Calculated properties

Q: What does ωB97X-D3(BJ) give for the gas-phase formation of Hf(CH3O)4 and HF from Hf(CH3O)3F and CH3OH by protonolysis?
A: The d(Hf-F) for the reacting bond of reactant 1 is 1.94 Å, the Mayer bond order of the first reactant's reacting hafnium–fluorine bond is 0.91, the Hirshfeld charge q_Hf in reactant 1 is 0.91 e, the second reactant's reacting H–O bond length is 0.96 Å and the Mayer bond index for the H-O bond that reacts in the second reactant is 0.98.